At the DFT-r2SCAN level, Li2Cu2TiS4 [Cm] (2 + 2 superlattice) (remark: doubtful) shows a hole effective mass (harmonic mean over directions) of 1.921 m₀. At the rSCAN level, CsKAl2F8 [P-4m2] (SL with (m, n) = (1, 1)) shows a hole effective mass (harmonic mean over directions) of 4.641 m₀. According to DFT-PBE, Mg2Zn2S2SeTe [P1] (2 + 2 superlattice) has a hole effective mass (harmonic mean over directions) of 0.438 m₀. According to DFT-PBEsol, RbNaLi2Se4 [P-6m2] (SL with (m, n) = (1, 1)) has a hole effective mass (harmonic mean over directions) of 0.830 m₀. According to DFT (LDA), CaPbSn2F4I4 [P4mm] (2 + 2 superlattice) has a hole effective mass (harmonic mean over directions) of 1.868 m₀. According to DFT-PBEsol, Ge2SnSiO8 [P1] (SL with (m, n) = (2, 2)) has a hole effective mass (harmonic mean over directions) of 3.526 m₀. At the DFT-r2SCAN level, LiTaO3 [R-3c] shows a hole effective mass (harmonic mean over directions) of 1.730 m₀. According to DFT-r2SCAN, 2H-CuScO2 [P63/mmc] (remark: doubtful) has a hole effective mass (harmonic mean over directions) of 5.204 m₀. At the mBJ level, Al4P3As [Amm2] shows a hole effective mass (harmonic mean over directions) of 0.370 m₀. According to DFT-PBEsol, MgCdTe2 [P-4m2] has a hole effective mass (harmonic mean over directions) of 0.277 m₀. At the DFT-PBE level, Na2Bi2S3Se [Imm2] shows a hole effective mass (harmonic mean over directions) of 0.160 m₀. At the rSCAN level, MgZnCd2Te4 [Pmm2] (SL with (m, n) = (1, 1)) shows a hole effective mass (harmonic mean over directions) of 0.277 m₀. At the DFT-PBE level, CsLaHf2O6 [Amm2] (remark: doubtful) shows a hole effective mass (harmonic mean over directions) of 1.487 m₀. According to DFT-PBEsol, TaNbO4F2 [Pmma] (2 + 2 superlattice) (remark: doubtful) has a hole effective mass (harmonic mean over directions) of 1.750 m₀. According to DFT-PBEsol, AlGaPAs [P-4m2] (2 + 2 superlattice) has a hole effective mass (harmonic mean over directions) of 0.216 m₀. At the GLLB-SC level, Sn4TeSeS6 [C2] (SL with (m, n) = (1, 1)) (remark: doubtful) shows a hole effective mass (harmonic mean over directions) of 1.204 m₀. At the DFT-PBEsol level, AlGaN2 [P3m1] (SL with (m, n) = (1, 1)) shows a hole effective mass (harmonic mean over directions) of 0.649 m₀. According to PBE+D3, BaSrO4 [Pmmn] (2 + 2 superlattice) (remark: doubtful) has a hole effective mass (harmonic mean over directions) of 3.354 m₀. According to PBEsol+D3, Cs2CdPbBr6 [P4/mmm] (1 + 1 superlattice) has a hole effective mass (harmonic mean over directions) of 0.170 m₀, a Voigt–Reuss–Hill shear modulus of 13.67 GPa, a Young's modulus (Voigt–Reuss–Hill average) of 36.19 GPa, an isotropic Poisson ratio (VRH) of 0.324, a polycrystalline longitudinal sound velocity of 3.245 km s⁻¹ and a S-wave velocity of the polycrystalline material of 1.657 km s⁻¹.